DFT results

Formula  Space group  Case  Functional  Result  experiment
Lu2O3  Cmcm  -3% biaxial strain in the (010) plane  r²SCAN  cell length a 3.078 angstrom; cell length b 10.72 angstrom; c lattice constant 7.366 angstrom; volumetric mass density 10.88 g/cm³; average nearest-neighbor distance 2.184 angstrom; shortest Lu nearest-neighbour distance 2.145 angstrom  unstrained Lu2O3 (Ia-3): density = 9.41 g/cm³
Cs<sub>3</sub>RhF<sub>6</sub>  No. 148  -  HSE06  cell length a 6.869 angstrom; c lattice constant 15.96 angstrom; volumetric mass density 4.702 g/cm³; average nearest-neighbor distance 2.288 angstrom  -